crystal  symmetry  theory  average nearest-neighbor distance around Nb (CN = 11) [Å]  average nearest-neighbor distance around Mo (CN = 11) [Å]
Nb3MoCo4Si4  Pm, no. 6  r²SCAN  2.727  2.713